First-principles data

With HSE06, we obtain for K2CdBr2Cl2 in C2/m a volume of 31.4 Å³ per atom.